Computed values

Calculations on bromine incorporated on the selenium sublattice in a sheet of NbSSe (doped with 25% bromine) with DFT-PBE (remark: doubtful) yield an electron work function of 5.8 eV.